{"compound": "α-cristobalite SiO2(101) surface with 4.9 single silanol groups per nm²", "system": "those unreacted O-H bonds that were held in place (5 per cell) around the step O-MoCl4* + H2O → O-MoCl3(OH)* + HCl (earlier: MoCl5 binds at O-H and loses Cl as HCl), computational cell 1.6 nm² in area", "method": "finite-field PBEsol", "remark": "not checked against measurements; the product may have lower forms; each bond is taken as a local mode", "summed IR stretch intensity (after the step, E ⊥ surface) [km/mol]": 147}